Ru6MoSi6 [P6/mmm], on the lattice of Ni6MoSi6 by PBEsol -> density of states within about 0.4 eV of the Fermi energy 0.681 states/eV per atom
FeCu3Co4Mn4Ni4 [I4mm], at 2.5 GPa by PBE -> density of states within about 0.4 eV of the Fermi energy 0.933 states/eV per atom, near-E_F spin polarization 6.85 %, max. atomic spin moment m_s 2.793 Bohr magnetons
Hf5GaSn3 [P63/mcm], -0.5% uniaxial strain along [1-100] by PBEsol -> density of states within about 0.4 eV of the Fermi energy 0.550 states/eV per atom, strain energy E_s 0.338 meV atom⁻¹, uniaxial tensile stress (negative in compression) -1.037 GPa
CoNi4Si10 [Immm], -3% biaxial strain in the (100) plane by r2SCAN -> density of states within about 0.4 eV of the Fermi energy 0.171 states/eV per atom, strain energy E_s 24.04 meV atom⁻¹, average in-plane normal stress (+ tensile, − compressive) -10.79 GPa
HfZr2SnSe8 [Cm], on the lattice of HfZr2SnS8 by rev-vdW-DF2 -> density of states within about 0.4 eV of the Fermi energy 0.174 states/eV per atom
HfNb2VO8 [Cmmm], +1.6% uniaxial strain along [001] by optB86b-vdW (remark: doubtful: the average over energy may be far from the value at the Fermi level itself, and can even change the other way) -> density of states within about 0.4 eV of the Fermi energy 0.412 states/eV per atom
Ca2SbVO6 [P21/c] by PBE -> density of states within about 0.4 eV of the Fermi energy 0.268 states/eV per atom, near-E_F spin polarization 72.91 %, max. atomic spin moment m_s 1.487 Bohr magnetons
Na2Pd3Ni3Ge4 [P6/mmm], -0.5% uniaxial strain along [0001] by PBE -> density of states within about 0.4 eV of the Fermi energy 0.381 states/eV per atom, strain energy E_s 0.153 meV atom⁻¹, uniaxial tensile stress (negative in compression) -0.678 GPa
TiTaAl2 [Amm2] by PBEsol -> density of states within about 0.4 eV of the Fermi energy 0.651 states/eV per atom
Nb2HfN3 [C2/m] by PBEsol -> density of states within about 0.4 eV of the Fermi energy 0.377 states/eV per atom
CuSn5O6 [P4mm], -2.4% biaxial strain in the (001) plane by LDA -> density of states within about 0.4 eV of the Fermi energy 0.139 states/eV per atom, strain energy E_s 12.39 meV atom⁻¹, average in-plane normal stress (+ tensile, − compressive) -5.409 GPa
Mg2HgIn2Pb [Pm], -1% biaxial strain in the (010) plane by PBEsol -> density of states within about 0.4 eV of the Fermi energy 0.405 states/eV per atom, average in-plane normal stress (+ tensile, − compressive) -0.763 GPa
MnFePtNi9 [Amm2] by PBEsol -> density of states within about 0.4 eV of the Fermi energy 1.167 states/eV per atom, near-E_F spin polarization -33.97 %, max. atomic spin moment m_s 3.198 Bohr magnetons
Sn2Si2CGe3 [Cmm2] by LDA -> density of states within about 0.4 eV of the Fermi energy 0.058 states/eV per atom
TaTi2SnSe8 [P2/m] by PBE+D3(BJ) -> density of states within about 0.4 eV of the Fermi energy 0.368 states/eV per atom
ZrCo6Ge3Si3 [P-6m2] by LDA -> density of states within about 0.4 eV of the Fermi energy 0.664 states/eV per atom
delta-molybdenum mononitride [P63mc] by PBEsol -> density of states within about 0.4 eV of the Fermi energy 0.409 states/eV per atom
NbWMo2S8 [Cm], at 6 GPa by vdW-DF-cx (remark: doubtful) -> density of states within about 0.4 eV of the Fermi energy 0.234 states/eV per atom
V5B2Si T2 phase by r2SCAN+rVV10 -> density of states within about 0.4 eV of the Fermi energy 0.429 states/eV per atom
Al4HfZrC5 [R3m], +2% biaxial strain in the (0001) plane by optB88-vdW -> density of states within about 0.4 eV of the Fermi energy 0.157 states/eV per atom
HfZrTi2Se8 [Pmm2], +2% biaxial strain in the (001) plane, other dimensions held by PBE (remark: doubtful: the average over energy may be far from the value at the Fermi level itself, and can even change the other way) -> density of states within about 0.4 eV of the Fermi energy 0.320 states/eV per atom
SrCo2O3 [Cmmm], spins ferromagnetic by PBEsol -> density of states within about 0.4 eV of the Fermi energy 0.852 states/eV per atom, near-E_F spin polarization -68.42 %, max. atomic spin moment m_s 1.508 Bohr magnetons
SnOSe [P213] by PBE (remark: doubtful) -> density of states within about 0.4 eV of the Fermi energy 0.066 states/eV per atom
WO2 [Cmc21], on the lattice of HfO2 by PBE -> density of states within about 0.4 eV of the Fermi energy 1.381 states/eV per atom